BrCs$_{3}$I$_{2}$(100) surface in Cmmm, 6.3 Å thick | MACE-MPA-0+D3(BJ) (machine-learned potential) | surface energy per unit area 0.23 J/m2
hafnium silicate(100) surface in Pmn2$_{1}$, 8.9 Å thick | r²SCAN (remark: doubtful: it includes the strain energy of another functional's geometry) | surface energy per unit area 0.93 J/m2